crystal  space group  system  theory  mean nearest-neighbor separation [Å]  extent of the slab's atomic coordinates along the surface normal [Å]  closest atom–atom distance [Å]
CoNiAs2  Pnnm  (001) surface, 5.4 Å film  DFT-PBE  2.313  3.648  2.270